Calculated properties

With r2SCAN+rVV10, we obtain for Na$_{2}$MnHf$_{2}$Te$_{6}$ [C2/m, no. 12] a net spin moment of 0.00 Bohr magnetons per atom. With r2SCAN+rVV10, we obtain for Sr$_{4}$SbS$_{2}$ [Cmcm, no. 63] a m*$_{DOS}$ (electrons) of 0.42 m₀, a N$_{c}$ at 300 K of 6.7e+18 cm⁻³, a splitting between the lowest CB and the next like-spin CB of 0.18 eV, a m$_{h}$* of 6.9 m₀, a m$_{dh}$* of 7.7 m₀ and a VB effective density of states at 300 K of 5.3e+20 cm⁻³. With DFT (r2SCAN), we obtain for Ba3Co2Sn7 [Cmmm] a density of states at the Fermi level with spin-orbit coupling of 0.60 per eV per atom. Calculations on LaRh$_{2}$Sb [R-3m, no. 166] with DFT (r2SCAN) yield a density of states at the Fermi level with spin-orbit coupling of 0.70 per eV per atom. With hybrid DFT (HSE06), we obtain for Mg2GaCrN4 [Pmn21] a magnitude of the largest Cr magnetic moment within atomic spheres of 0.88 Bohr magnetons. With DFT (r2SCAN), we obtain for La3GdO4Cl4 [Pmm2] a m*$_{DOS}$ (electrons) of 2.6 m₀, a N$_{c}$ at 300 K of 1e+20 cm⁻³, a splitting between the lowest CB and the next like-spin CB of 0.03 eV, a m$_{h}$* of 2.5 m₀, a m$_{dh}$* of 4.4 m₀ and a VB effective density of states at 300 K of 2.3e+20 cm⁻³. With DFT (r2SCAN), we obtain for Mg8Ir2Ga [C2/m] a ρλ figure of merit along the worst transport axis of 27.4 ×10⁻¹⁶ Ω m². With r2SCAN+rVV10, we obtain for C$_{18}$H$_{13}$ClN$_{2}$O$_{2}$ [P-1, no. 2] a N 2p electron count per atom (filled states) of 3.2, a DOS-weighted average of E − E$_{VBM}$ over occupied N 2p states of -6.39 eV, a Cl 3p electron count per atom (filled states) of 5.7 and a DOS-weighted average of E − E$_{VBM}$ over occupied Cl 3p states of -0.91 eV. Calculations on LaEuBr$_{4}$ [C2/c, no. 15] with r2SCAN+rVV10 yield an electronic DOS at the Fermi energy of 0.13 per eV per atom. With r2SCAN+rVV10, we obtain for C$_{14}$H$_{20}$FNOS [P2$_{1}$, no. 4] a hydrostatic pressure coefficient of the energy gap of -45.0 meV/GPa, a calculated derivative of the band gap with respect to ln V of 0.49 eV, a calculated direct-gap volume deformation potential a$_{V}$ of 0.47 eV and a modulus of hydrostatic compression of 11.0 GPa. With DFT (r2SCAN), we obtain for ScZr$_{2}$SnC [P4/mmm, no. 123] a Sc-3d N(E$_{F}$) per eV per Sc atom of 0.65, a Zr-4d N(E$_{F}$) per eV per Zr atom of 1.00, a Sn-5s N(E$_{F}$) per eV per Sn atom of 0.028, a Sn-5p N(E$_{F}$) per eV per Sn atom of 0.13 and a C-2p N(E$_{F}$) per eV per C atom of 0.087. Calculations on ordered Li$_{2}$BaGe$_{0.5}$Si$_{0.5}$ [Pmm2, no. 25] with DFT (r2SCAN) yield a V$_{zz}$ at the Ge nucleus of 4.61 ×10²¹ V/m², a η of the EFG at Ge of 0.05, a magnitude of C$_{Q}$(Ge) of 21.8 MHz, a highest ν$_{NQR}$(Ge) of 3.64 MHz, a V$_{zz}$ at the Si nucleus of 1.71 ×10²¹ V/m² and a η of the EFG at Si of 0.02. Calculations on Sr$_{4}$CuRh$_{2}$O$_{9}$ [C2, no. 5] with r2SCAN+U yield a net spin moment of 0.19 Bohr magnetons per atom. With DFT (r2SCAN), we obtain for Au$_{5}$Zn$_{6}$Ga [Cmmm, no. 65] an Im ε$_{inter}$ at ħω = 0.5 eV of 143, an Im ε$_{inter}$ at ħω = 0.75 eV of 74, an Im ε$_{inter}$ at ħω = 1 eV of 41, an Im ε$_{inter}$ at ħω = 1.25 eV of 25, an Im ε$_{inter}$ at ħω = 1.5 eV of 20 and an Im ε$_{inter}$ at ħω = 2 eV of 19. With r2SCAN+rVV10, we obtain for Tl$_{2}$GeS$_{3}$ [C2/m, no. 12] a S 3p electron count per atom (filled states) of 4.5 and a DOS-weighted average of E − E$_{VBM}$ over occupied S 3p states of -2.54 eV. With r2SCAN+U, we obtain for LiFeGaF$_{6}$ [P4$_{2}$nm, no. 102] a calculated bandgap of 3.22 eV. With r2SCAN+rVV10, we obtain for HgHI [C2, no. 5] a m$_{dh}$* of 11 m₀, a VB effective density of states at 300 K of 8.7e+20 cm⁻³ and a splitting of the top two valence bands of 0.04 eV. With hybrid DFT (HSE06), we obtain for barium calcium fluoroborate (BaCa(BO$_{3}$)F) [Cm, no. 8] a calculated min. direct gap of 5.70 eV and a calculated band gap in the presence of spin-orbit coupling of 5.64 eV. Calculations on C$_{10}$H$_{8}$CoN$_{8}$O$_{2}$ [P-1, no. 2] with r2SCAN+rVV10 yield a hole mass 2° off [011] of 2.1 m₀ and a hole mass 8° off [01−1] of 12 m₀. With r2SCAN + spin-orbit coupling, we obtain for Cs$_{2}$KLuI$_{6}$ [Fm-3m, no. 225] a SOC-induced valence-band spin splitting of 0.00 meV, a linear spin-splitting coefficient for holes of 0.00 eV Å, an energy separation of the spin-split conduction bands of 0.00 meV and a SOC-induced spin-splitting parameter α (conduction band) of 0.00 eV Å. With DFT (r2SCAN), we obtain for Zr6C5N [C2/m] a stiffness matrix element C$_{11}$ of 479 GPa, a stiffness matrix element C$_{12}$ of 114 GPa, a stiffness matrix element C$_{13}$ of 118 GPa, a stiffness matrix element C$_{22}$ of 479 GPa, a stiffness matrix element C$_{23}$ of 118 GPa and a stiffness matrix element C$_{33}$ of 474 GPa. Calculations on LaMg$_{2}$Ag$_{3}$ [P4/mmm, no. 123] with DFT (r2SCAN) yield a real part of the dielectric constant at a wavelength of 633 nm of -12 and an imaginary part of the relative permittivity at 633 nm of 15. With r2SCAN + spin-orbit coupling, we obtain for Zr2Pt2GaBi [I-42d] a SOC-induced valence-band spin splitting of 0.00 meV, a linear spin-splitting coefficient for holes of 0.05 eV Å, an energy separation of the spin-split conduction bands of 61 meV and a SOC-induced spin-splitting parameter α (conduction band) of 0.53 eV Å. With hybrid DFT (HSE06), we obtain for RbGdSe4 [P4/nbm] a calculated bandgap of 1.32 eV.